DFT results

alpha-Al2O3 (R-3c), Au on Al's site, net spin 1 μB at charge +1 and 2 μB at charge 0 by DD-r2SCAN + one-dimensional multiphonon theory with HSE06 coupling (remark: from an extrapolated curve; other routes probably dominate; depends on where the coupling is taken; such values missed their lab check badly, and real capture can be far faster) -> direct multiphonon capture cross-section at 300 K (hole capture at charge 0) 1.4e-23 cm²
tetragonal SrTiO$_{3}$ (I4/mcm), Hg$_{Ti}$ defect, net spin 0 μB at charge 0 and 1 μB at charge -1, in a metastable form at charge 0 by r2SCAN + one-dimensional multiphonon theory with HSE06 coupling (remark: one charge is never the lowest (negative U); depends on the cell's size; may include a distortion of the host itself; such values missed their lab check badly, and real capture can be far faster) -> direct multiphonon capture cross-section at 300 K (electron capture at charge 0) 1.3e-16 cm²
monoclinic InGaZnO$_{4}$ (P2/m), N$_{O}$–Mg$_{Zn}$ complex, with its cations ordered, on the O site with 2 Ga + 2 Zn neighbours at a mean 2.03 Å, net spin 1 μB at charge 0 and 0 μB at charge -1 by HSE06 + one-dimensional multiphonon theory (remark: the pair isn't bound at some charges; other routes probably dominate; depends on where the coupling is taken; such values missed their lab check badly, and real capture can be far faster) -> direct multiphonon capture cross-section at 300 K (hole capture at charge -1) 2.3e-15 cm², direct multiphonon capture cross-section at 150 K (hole capture at charge -1) 1.2e-15 cm², direct multiphonon capture cross-section at 450 K (hole capture at charge -1) 4.7e-15 cm², direct multiphonon capture coefficient at 300 K (hole capture at charge -1) 1.8e-08 cm³/s, activation energy of the capture cross-section near 300 K (hole capture at charge -1) 0.04 eV
3C-SiC, Co$_{Si}$ defect, net spin 1 μB at charge 0 and 2 μB at charge -1, in a metastable form at charge -1 by HISS + one-dimensional multiphonon theory with HSE06 coupling (remark: from an extrapolated curve; other routes probably dominate; such values missed their lab check badly, and real capture can be far faster) -> direct multiphonon capture cross-section at 300 K (hole capture at charge -1) 1.3e-19 cm²